Computed values

With PBE0-D3(BJ)/SMD//B3LYP-D4, we obtain for H2O2 + Hf(OH)3(OHf(OH)3) → Hf(OH)3(OOH) + Hf(OH)4 (in water) (1 M undissociated species in pure water, implicit solvent only) (remark: checked against only a few measurements) a G(products) − G(reactants) at 25 °C of 7.6 kJ/mol.
With r2SCAN-D4//ωB97X-D3(BJ), we obtain for gaseous CoF2Cl⁺ (sextet, cation of: chlorodifluorocobalt) (remark: the quartet is spin-contaminated, so the true gap may differ much; a ground state's spin is unsure) a ΔE_el(sextet → quartet) of 0.07 eV.
With r2SCAN+rVV10 with PBEsol's Born charges and ε∞, we obtain for rutile-type TiO2 ((111) film at 50% of the full misfit strain on RhO2, space group C2/m, ideal rutile axes with a ≤ b, single domain, T = 0 K, constant strain) (remark: this method missed its lab check; its symmetry isn't settled; undoped rutile TiO2 comes out much too soft) an orientationally averaged static dielectric constant of 252, a zero-frequency dielectric constant for E ⊥ film plane of 303, a static dielectric constant along a of 195, a total (electronic + ionic) dielectric constant along b of 195 and a static k value in the c direction of 366.
With r2SCAN+rVV10, we obtain for the etch step (*Si)2SiF2 + HF(g) → (*Si)SiF3 + *SiH (HF breaking the Si-Si back bond; once the site has reacted with 1 HF) on H-terminated Si0.5Ge0.5(100)-(2×1) with one H per dimer atom (1.22 nm² surface cell, reaction at Si breaking its 2.35 Å bond, initial-state bond distances 1.60 Å (F), 1.61 Å (F), 2.34 Å (Si) and 2.35 Å (Si)) (remark: its k-points omit Γ, so the gap may be too wide; one random arrangement of the alloy) a highest occupied level of the slab relative to the vacuum level before reaction of -5.23 eV and a LUMO level of the slab before the etch step (E_vac = 0) of -3.52 eV.
Calculations on Cu2Mo3Se4 [P-1, #2] (relaxed using the r2SCAN functional, a the shortest axis and c the longest) with r2SCAN with spin–orbit coupling + Boltzmann transport with a constant mean free path (remark: not checked against measurements) yield a three-axis-averaged transverse orbital Δρ/ρ(0) at Bℓ = 100 T nm (ℓ the mean free path) of 1.8 %, a three-axis-averaged transverse orbital Δρ/ρ(0) at Bℓ = 1000 T nm (ℓ the mean free path) of 59 %, an orbital contribution to the longitudinal magnetoresistance at Bλ = 100 T nm, averaged over x, y and z of 0.97 % and an orbital contribution to the longitudinal magnetoresistance at Bλ = 1000 T nm, averaged over x, y and z of 27 %.
With PBEsol on HSE06 geometries, we obtain for Zr_{i} in diamond cubic Si [Fd-3m, #227] (charge +1, spin 3/2, about Td symmetry, nucleus: Si with 4 Si at 2.34 to 2.36 Å, 4.54 Å from the atom with the most spin, mean of 12 alike) (remark: the isotropic part lacks core polarization) a Si-29 contact hyperfine constant of -6.11 MHz and an axial component b of the ²⁹Si hyperfine tensor (A∥ = a + 2b) of -0.10 MHz.
With TASK on r2SCAN geometries, we obtain for 3C-SiC (space group F-43m) doped with 1.5×10²¹ cm⁻³ N occupying 3.12% of the C sites (periodic charge-neutral doping, pristine r2SCAN lattice constants, SOC not included) (remark: not checked against measurements) a free-electron count per dopant of 1.
With RPBE//rev-vdW-DF2, we obtain for SiH2Cl2* dissociation to SiH2Cl* + Cl* on Si-terminated PtSi(011) (cell axes ordered b < a < c) an apparent activation barrier, referenced to the gas-phase reactant of 0.89 eV.
With HSE06 + one-dimensional multiphonon theory, we obtain for V_{Zr} in ordered Hf0.5Zr0.5O2 [Pc, #7] (spin magnetic moments of 1 and 0 μB in charge states -1 and -2, respectively) (remark: the carrier changes its orbital on the way; the host also self-traps holes; from an extrapolated curve; near or past the s-wave limit, so it only shows fast capture; such values missed their lab check badly, and real capture can be far faster) a σ_p (direct multiphonon, 300 K, q = -2) of 1.8e-13 cm², a σ_p (direct multiphonon, 150 K, q = -2) of 3.4e-13 cm², a σ_p (direct multiphonon, 450 K, q = -2) of 1.2e-13 cm², a hole capture coefficient C_p at 300 K by direct multiphonon capture, initial charge state -2 of 1.4e-06 cm³/s and an E_a of the hole-capture cross-section σ_p(T) around 300 K (initial charge state q = -2) of -0.02 eV.
With rev-vdW-DF2, we obtain for α-BW [I4_1/amd, #141] a minimum B-B distance of 1.890 angstrom, a closest B-W contact of 2.323 angstrom and a minimum W-W distance of 2.853 angstrom.
With r2SCAN+rVV10, we obtain for a slab model of the monoclinic ZrO2 (-101) surface (P21/c, free-standing, 7 cation layers) (bare surfaces) (remark: not checked against measurements; the k-mesh can miss a band edge) an average ionization potential of the two surfaces of 6.74 eV, an electron affinity E_vac − E_C (avg. of both sides) of 2.35 eV and a calculated bandgap energy (counting any surface states) of 4.39 eV.
Calculations on ZnO (space group P63mc) doped with 2.6×10²¹ cm⁻³ F (6.25% of the O sublattice) (periodic charge-neutral doping, pristine r2SCAN lattice constants, SOC not included) with HSE06 on r2SCAN geometries (remark: this method missed its lab check) yield a Burstein–Moss shift ΔE_BM (undoped host, rigid bands, same electron concentration) of 1.999 eV, a m*_opt (undoped host, rigid bands, same electron concentration) of 0.550 m_0 and an unscreened plasma energy of the undoped host in the rigid-band approximation at the same electron concentration of 2.57 eV.
With HSE06-D3(BJ)//r2SCAN+rVV10, we obtain for the reaction O-H* + O-Sn(NMe2)3* → (O)2Sn(NMe2)2* + HNMe2 (later ligand exchange; following O-H* + Sn(NMe2)4 → O-Sn(NMe2)3* + HNMe2; the grafted Sn is bonded to two O of the surface) on amorphous InGaZnO4 surface with an OH density of 6.9 nm⁻² (A = 1.16 nm² per surface cell) (remark: not checked against measurements; one patch of a glass that a learned potential made) a reaction energy to the separated products at the best site found of 1.45 eV.
Calculations on Al–Br bond cleavage in Al(N(CH3)2)Br* to give Al(N(CH3)2)* + Br* on Al-terminated γ-TiAl(110) with RPBE//rev-vdW-DF2 (remark: the top lies below the separated reactants or products) yield an E_a from the adsorbed reactant of 0.75 eV.
Calculations on the first transition state in the aqueous cleavage of the P-O bond of [PH(O)2-OCH2CH3]⁻ by OH⁻ (3 further explicit waters, etchant at 1 mol/L, associative path; at this point: P-O forms) with B3LYP-D4/C-PCM (remark: continuum solvation is poor at so high a charge) yield an interatomic distance r(P-O) for the bond to the departing group of 1.797 angstrom, a magnitude of the unstable-mode frequency of 160 cm^-1, a forming P–O bond distance of 2.022 angstrom and an angle θ between the incipient bond and the bond to the leaving group (LG) of 167 °.
Calculations on Si3N4 [P63/m] (β-Si3N4-type structure, in uniaxial strain normal to (10-10), lateral lattice held) with r2SCAN yield an energy relative to the unstrained structure at 24% tensile strain of 531.8 meV per atom.